Calculated properties

compound	space group	system	method	remark	result
Rh<sub>3</sub>Cr	Pm-3m	(111) facet, thickness t = 4.3 Å	DFT-r2SCAN	doubtful	surface energy 2.16 J/m²
Sn2GeSi3N8	Cm	O substituting for N (site 1 of 6), 1 in 16	PBEsol+D3(BJ)	doubtful: it includes the strain energy of another functional's geometry	substitution energy -0.87 eV
Hf<sub>6</sub>ScN<sub>8</sub>	Fm-3m	Sc<sub>Hf</sub><sup>0</sup>, 30-atom supercell	DFT-r2SCAN	-	mean outward shift of the defect site's first shell of neighbours 0.021 Å; largest shift of a host atom 0.033 Å
MnNbO4	I-4m2	-	AM05	-	density of states within about 0.2 eV of the Fermi level 0.222 states/eV per atom; spin polarisation near the Fermi level 73.23 %; largest spin moment on one atom 3.527 μB
Bi<sub>2</sub>Pt<sub>3</sub>Se<sub>2</sub>	I2<sub>1</sub>3	-	DFT-PBEsol	-	density of states within about 0.4 eV of the Fermi level 0.256 states/eV per atom
CdBeSi<sub>2</sub>As<sub>4</sub>	I-4	Al<sub>Cd</sub>, site fraction 1/4	SCAN+rVV10	-	computed widest gap near the Fermi level 1.181 eV; computed gap between filled and empty levels 0.000 eV
Cu<sub>3</sub>NiPt<sub>2</sub>	I4<sub>1</sub>/amd	(001) facet, thickness t = 16.5 Å	DFT-HSE06	-	work function 5.30 eV
AgBa<sub>2</sub>	P-3m1	-	SevenNet-l3i5 (machine-learned potential)	-	elastic constant C44 20.88 GPa; Poisson's ratio (Hill average) 0.432; longitudinal speed of sound in a polycrystal 3.461 km/s; transverse speed of sound in a polycrystal 1.198 km/s; elastic Debye temperature 110.3 K